With r2SCAN+rVV10, we obtain for InScZnTe₃ (space group P2₁/m, #11) a cell volume per atom of 30.0 Å³/atom.
Calculations on CsI₂ (space group I4/mmm, #139) with r2SCAN+rVV10 yield a cell volume per atom of 51.8 Å³/atom.
Calculations on ScAgF₄ (space group P2₁/c, #14) with r²SCAN yield a cell volume per atom of 14.3 Å³/atom.
With r2SCAN+U, we obtain for CrTiO₄H (space group Pmc2₁, #26) a cell volume per atom of 9.7 Å³/atom.